Calculated properties

When an O atom (bonded to 2 In and 1 Ga at 1.82 to 2.12 Å) in a-InGaO (In:Ga = 1:2) (defect-free, melt-quenched sample 6) is calculated with LAK on r²SCAN geometries (remark: such values missed their lab check; a learned potential made the glass), the electric quadrupole coupling constant C_Q of the O-17 nucleus is 4.64 MHz.

We ran r²SCAN+rVV10 on the reaction H* + H* → H2(g) (recombinative desorption) at the two atoms of one dimer (Si-H and Si-H) on 3C-SiC(001)-2×1:H (1.52 nm² supercell) (remark: this method missed its lab check on barriers; a higher saddle may lie on the way; other bonds change too) and found that its activation energy is 3.51 eV and its reverse barrier from the adsorbed products is 0.42 eV.

We ran PBE0-D3(BJ)/SMD//B3LYP-D4 on the reaction of H3O⁺(aq) with the InN model cluster In(OH)2(H2O)-NH2 that hydrolyzes the In–N bond (3 additional explicit water molecules, 1 M etchant, hydrolysis) (remark: this method missed its lab check; the change with temperature is unreliable; the metal has fewer neighbors than in many solids, so may react far more easily than its film; the metal may hold too few waters; ωB97M-V's barriers on metals are below measured ones) and found that its log10 k (Eyring, per bond, k in s⁻¹, 80 °C, 1 M etchant) is 4.6 and its log10 k (Eyring, per bond, k in s⁻¹, 160 °C, 1 M etchant) is 6.2.

When the recoil ejection of H from the surface of Si0.5Ge0.5(100)-(2×1), with one H on each dimer atom (kick 25° from the outward normal at a random open azimuth to the H atom, which has 1 H-Ge bond to the surface and is outermost, 1.22 nm² cell at 0 K) is calculated with r²SCAN+rVV10 on r²SCAN geometries (remark: not checked against measurements), the unrelaxed removal energy of neutral H (all atoms fixed) is 3.18 eV.

We ran BEEF-vdW on rescaled rev-vdW-DF2 geometries on As in place of one Al atom 2.9 Å below the Al-terminated NiAl(100) surface (remark: the same calculation in rev-vdW-DF2 missed its lab check on pure metals; the clean slab may be magnetic) and found that its substitution energy of As for Al (As referenced to gas-phase AsH3 minus 3/2 H2, Al to solid Al) is 1.04 eV.

We ran r²SCAN+rVV10 on the band of the rock of CH3 bonded to N (mixed with the antisymmetric deformation of CH3 bonded to N; the highest in wavenumber of 4 such; 3 modes per cell) at the reacting site after the step Hf(NMe2)4 → Hf(NMe2)3* + NMe2* on adsorbate-free Ir(111) (1.0 nm² surface cell) (remark: such values missed their lab check in r2SCAN+rVV10; the product may have lower forms) and found that its harmonic wavenumber of the lowest mode in the band is 1232 cm^-1 and its harmonic vibrational frequency of the band's highest mode is 1269 cm^-1.

We ran r²SCAN on Pca2_1 ZrO2:Mg with 3.12% Mg on the cation sublattice and 1.56% compensating plus 3.12% uncompensated V_O on the O sublattice (unstressed, one Zr31MgO61 special quasi-random structure, single-domain, long axis labelled 1, positive 3 along the polarization relative to the fluorite parent phase) (remark: not checked against measurements) and found that its piezoelectric stress coefficient e31 is -0.86 C m⁻², its piezoelectric stress coefficient e32 is -1.31 C m⁻², its piezoelectric stress coefficient e15 is -0.01 C m⁻² and its piezoelectric stress coefficient e24 is 0.99 C m⁻².

When the S-La pair (S(O)–La(Hf)) in baddeleyite-type HfO2 (charge 0, spin 1/2, on the O site with 3 Hf at a mean 2.08 Å, about C1 symmetry, nucleus: O with 3 Hf at 2.06 to 2.24 Å and 1 S at 2.32 Å, 2.32 Å from the atom with the most spin) is calculated with HSE (remark: this charge is never the stable one), the smallest-magnitude principal value of the ¹⁷O hyperfine tensor is -8.66 MHz, the intermediate-magnitude principal value of the ¹⁷O hyperfine tensor is -9.52 MHz, the largest-magnitude principal value of the ¹⁷O hyperfine tensor is -159 MHz and the core spin-polarisation contribution to A_iso(¹⁷O) is 42.9 MHz.

We ran GGA-PBEsol on a single Sn adatom at an A step (with a square microfacet) of Rh(111) (remark: the same calculation in r2SCAN+rVV10 missed its lab check on barriers) and found that its hop barrier on the terrace at the top of the step is 0.129 eV, its hopping activation energy along the base of the step is 0.468 eV, its downhill hopping barrier across the step, from the upper edge is 0.464 eV, its ΔEES for the hopping mechanism, ETS(descent) − ETS(terrace) is 0.405 eV, its step-descent barrier by exchange, from the upper step edge is 0.769 eV and its Schwoebel barrier for exchange at the step edge (descent saddle less terrace saddle) is 0.710 eV.

We ran r²SCAN+rVV10 on polar Pca2₁ Hf0.5Zr0.5O2 with cation-site fractions of 6.25% La and 6.25% Ta (εxx = εyy = +2% referred to the polar phase's (001) plane, this phase's own lowest-energy orientation, one SQS realization, Hf14Zr14La2Ta2O64) and found that its La effective coordination number is 6.8, its average bond length of La is 2.388 Å, its Hf effective coordination number is 6.4, its average bond length of Hf is 2.136 Å, its Zr effective coordination number is 6.6 and its average bond length of Zr is 2.154 Å.

We ran ωB97M-V/SMD//B3LYP-D4 on the first transition state in the aqueous cleavage of the Ge-O bond of GeH(GeH3)2-OH (a cluster model of germanium) by OH⁻ (3 further explicit waters, etchant at 1 mol/L, associative path; at this point: Ge-O forms and H transfer) and found that its Ge(central)–O(leaving) Wiberg index is 0.66, its partial charge on the central Ge from IAO population analysis is 0.57 e, its intrinsic atomic orbital (IAO) charge of the departing oxygen is -0.92 e and its Ge-O WBO (bond being formed) is 0.10.

When the aqueous cleavage of the Si-Si bond of Si(OH)-Si at a corner of a ten-atom cage cut from silicon and capped with H, as on a (111) face (a cluster model of silicon) by NH2O⁻ (3 further explicit waters, etchant at 1 mol/L, associative path) is calculated with ωB97M-V/SMD//B3LYP-D4 (remark: this method missed its lab check; the change with temperature is unreliable), the overall free-energy barrier ΔG‡ (80 °C, largest climb from the reactants or any earlier minimum) is 38.9 kJ mol⁻¹ and the log10 k (Eyring, per bond, k in s⁻¹, 80 °C, 1 M etchant) is 7.1.

We ran TASK on r²SCAN geometries on Ia-3 In2O3 with 4.8×10²⁰ I atoms/cm³ occupying 1.04% of the O positions (periodic neutral impurities, r2SCAN lattice of the undoped host, spin-orbit coupling neglected) (remark: not checked against measurements) and found that its Fermi level relative to the conduction band minimum in the rigid-band model of the undoped host with the same number of electrons is 0.758 eV and its Fermi-level DOS of the undoped crystal in the rigid-band approximation (RBA) at the same electron density n is 1.1e+21 per eV per cm³.

We ran B3LYP-D4/C-PCM on rupture of the silicon–carbon bond of the low-k organosilicate model compound Si(OH)F2-CH3 by the NH2O⁻ anion in an aqueous medium (with 3 extra explicit water molecules and 1 M etchant, via an associative route) (remark: this method missed its lab check) and found that its increase in Gibbs energy at 25 °C across the pair of points setting the barrier in ωB97M-V is 139.5 kJ mol⁻¹.

When an isolated Pd adatom at a close-packed step edge of Ni(100) is calculated with r²SCAN+rVV10 (remark: this method missed its lab check on metal adatoms), the Ead at the lower side of the step edge (isolated-atom reference, negative = stable) is -4.644 eV.

We ran r²SCAN on an Pt atom occupying an Ta site in amorphous TaC (average over sites) (remark: a learned potential made the glass) and found that its electrons lost by Pt according to Bader charge analysis is -0.38 e, its Bader atomic volume of Pt is 19.0 Å³, its Pt magmom is 0 Bohr magnetons and its dNN of Pt is 2.10 Å.